Calculated properties

Q: What does an optimally tuned hybrid with spin-orbit coupling give for CsPO2N2H4 [No. 96]?
A: The computed energy gap is 8.3 eV.